[HSE06] β-SnS (Cmcm), (131) surface plane, outermost layer Sn, subsurface S, from the bulk band edges: ionization potential = 4.54 eV [measured: SnS (Pnma): ionisation energy 4.71 eV (single crystal, 300 K, XPS)]
[HSE06] CdZnSe2 (Cm), (010) surface, ending in CdZnSe2 over CdZnSe2, from the bulk band edges: ionization potential = 6.15 eV
[HSE06] Ca4ZrTi3Si4O20 (P-1), (11-2) surface, ending in 4 O over 4 O and Ca4ZrTi3Si4O4, from the bulk band edges: ionization potential = 8.17 eV
[r2SCAN+rVV10] MgSnAsP (Cc), (110) surface plane, outermost layer half a plane of As, subsurface Mg, from the bulk band edges: ionization potential = 4.96 eV
[r2SCAN+U] Y2MnCrO6 (P2_1/c), (111) surface plane, outermost layer O, subsurface 3 O, from the bulk band edges: ionization potential = 5.49 eV
[r2SCAN+U] CrV3O9 (C2/c), (100) surface plane, outermost layer half a plane of Cr, subsurface O, from the bulk band edges: ionization potential = 7.00 eV
[HSE06] C20H26CoF8N4O10 (P-1), (110) surface plane, outermost layer half a plane of H, subsurface F (out of OFH), O (out of COH), H (out of H2N), F (out of FH2), COH (out of C2OH), O, CoC2, O, C2O (out of C2OH) and FH2, from the bulk band edges: ionization potential = 6.22 eV
[HSE06] LaP2 (Cc), (010) surface plane, outermost layer La2P, subsurface 2 P, from the bulk band edges: ionization potential = 3.48 eV
[r²SCAN] CaAlF5 (P2_1/c), (011) surface plane, outermost layer F, subsurface 2 F and Al, from the bulk band edges: ionization potential = 9.08 eV
[r2SCAN+U] MnInO3 (P6_3/mmc), (10-11) surface plane, outermost layer half a plane of In, subsurface 2 O, from the bulk band edges: ionization potential = 4.73 eV
[HSE06] Bi2Al4O9 (Pbam), (100) surface, ending in Bi over AlO2, from the bulk band edges: ionization potential = 5.62 eV
[r2SCAN+rVV10] InSe (Pnnm), (010) surface plane, outermost layer Se, subsurface In, from the bulk band edges: ionization potential = 6.14 eV
[r²SCAN] MgGeO3 ilmenite, (0001) surface plane, outermost layer Mg, subsurface 3 O, from the bulk band edges: ionization potential = 5.92 eV
[r2SCAN+rVV10] Tl5Te2Cl (I4/mcm), (001) surface plane, outermost layer half a plane of Cl, subsurface 2 Tl, from the bulk band edges: ionization potential = 3.97 eV
[r2SCAN+rVV10] Na3InCl6 (P-31c), (10-11) surface plane, outermost layer Cl, subsurface Na, from the bulk band edges: ionization potential = 7.58 eV
[r²SCAN] BaSiN2 (Cmce), (041) surface plane, outermost layer Ba, subsurface N and SiN, from the bulk band edges: ionization potential = 2.38 eV
[r2SCAN+rVV10] Zn(BF4)2 (C2/c), (100) surface plane, outermost layer F, subsurface F and BF, from the bulk band edges: ionization potential = 10.41 eV
[HSE06] double perovskite Ca2AlTaO6, (10-1) surface plane, outermost layer 2 O, subsurface O, from the bulk band edges: ionization potential = 7.64 eV
[HSE06] La3CuSnS7 (P6_3), (11-20) surface plane, outermost layer La, subsurface La and 2 S, from the bulk band edges: ionization potential = 4.36 eV
[r²SCAN] hexagonal Ga2S3, (11-20) surface plane, outermost layer Ga5S9, subsurface Ga, from the bulk band edges: ionization potential = 6.56 eV
[r2SCAN+rVV10] C5H9Cl5MoNO2 (P21), (001) surface, ending in Cl (out of HCl) over H (out of HCl) and C, from the bulk band edges: ionization potential = 5.64 eV
[HSE06] BaBiO2Cl (Cmcm), (101) surface plane, outermost layer O, subsurface BaBiCl, from the bulk band edges: ionization potential = 5.56 eV
[HSE06] CoMoTeO6 (P2_12_12), (013) surface plane, outermost layer half a plane of O, subsurface half a plane of Te, O (out of CoO2), half a plane of O, Mo, O, O, half a plane of O, CoO (out of CoO2), half a plane of Te, CoO2, half a plane of O and Mo, from the bulk band edges: ionization potential = 6.96 eV
[HSE06] monoclinic SnF2, (10-1) surface plane, outermost layer F, subsurface F, from the bulk band edges: ionization potential = 5.84 eV